bare Mo(110) versus 4H-SiC(0001), with one OH on each top Si atom, initial uptake of MoF6 with no inhibitor, 10 Pa precursor partial pressure by transition-state theory on optB88-vdW//r2SCAN+rVV10 (no better than guessing on published processes) (remark: r2SCAN+rVV10 missed its lab check on sticking probabilities; first steps on ideal surfaces, not a film's selectivity; this approach missed its lab check on selectivity; uptake on Mo(110) may be too high; uptake on hydroxylated SiC may be too high) => log₁₀ of the uptake-rate ratio of Mo(110) to hydroxylated SiC at 250 °C 5.0, log₁₀ of the uptake-rate ratio of Mo(110) to hydroxylated SiC at 400 °C 4.9, log₁₀ of the uptake-rate ratio of Mo(110) to hydroxylated SiC at 550 °C 4.8